Computed values

| compound | symmetry | method | calculated absorption onset relative to the band gap [eV] | absorption threshold for vertical transitions at α = 10 μm⁻¹ [eV] | direct absorption coefficient at 589 nm [per μm] | ideal solar cell efficiency η (thickness L = 0.5 μm, direct absorption) [%] |
|---|---|---|---|---|---|---|
| Ba4SbAsO | No. 63 | r2SCAN+rVV10 shifted to the HSE06 gap | 0.03 | 2.21 | 8.7 | 31.5 |
| LiAgO2 | No. 131 | r2SCAN shifted to the HSE06 gap | 0.98 | 3.26 | 0.00 | 2.4 |
| 2H-CuFeO2 | P63/mmc | r2SCAN+U shifted to the HSE06 gap | 0.15 | 2.11 | 7.8 | 21.0 |
| Ba4P2O | No. 64 | r2SCAN+rVV10 shifted to the HSE06 gap | 0.07 | 2.28 | 5.6 | 28.2 |